Simulation summary

According to r2SCAN+rVV10, monoclinic TiZrHf2S4Se4 (space group C2/m) (remark: doubtful: it includes the strain energy of another functional's geometry) has an energy of mixing from HfZrS2Se2 and HfTiS2Se2 in the P2/m structure of 5.471 meV/atom.